Calculated properties

Interstitial Ag in CdBe2Se3 (Fdd2) was studied in the study of a defect (r2SCAN, against HSE06's band edges, with one trapped carrier's self-interaction removed), where its defect formation enthalpy at mid-gap EF under the growth conditions most favourable to the defect equals 2.33 eV and its interstitial formation energy at mid-gap (elemental reference) equals 2.33 eV. Within DFT-r2SCAN, Pt3ZnO6 (Cmmm) is found to have a formation enthalpy of -0.85 eV atom⁻¹. Within DFT-HSE06, Na5GaGe2 (P21/m) is found to have a calculated smallest direct gap of 0.99 eV and a calculated energy gap including spin-orbit interaction of 0.38 eV. Within r2SCAN+rVV10, a neutral V_Se center in Sn2Te2Se (R-3m) (Se-rich) is found to have a formation energy of 1.16 eV. Within DFT-r2SCAN, Cu2YGe2 (I4/mmm) is found to have a bulk modulus B of 111 GPa. ScBiS3 (R3c) was studied in DFT-r2SCAN, where its volumetric mass density equals 4.84 g/cm³, its decomposition energy ΔEd (compound minus competing phases) equals 38 meV per atom and its cohesive energy Ec equals 4.31 eV atom⁻¹. Within harmonic phonons (r2SCAN, with PBEsol+U's Born charges), SnCuLiO4 (C2/m) is found to have a lowest optical phonon frequency ω_opt(Γ) in r2SCAN (< 0 if imaginary) of 108 cm^-1, a r2SCAN maximum zone-center phonon frequency without the nonanalytic correction of 653 cm^-1, a lowest cell-doubling phonon frequency (r2SCAN, negative if imaginary) of 68 cm^-1, a frequency of the most unstable phonon mode from r2SCAN (negative, or 0 if all modes are stable) of 0 cm^-1, a maximum phonon energy ħω_max (r²SCAN) of 666 cm^-1 and a r2SCAN phonon frequency averaged over all modes of 374 cm^-1. Rh2Li2C (P4/mmm) was studied in DFT-r2SCAN, where its shear modulus equals 60 GPa and its elastic modulus equals 155 GPa.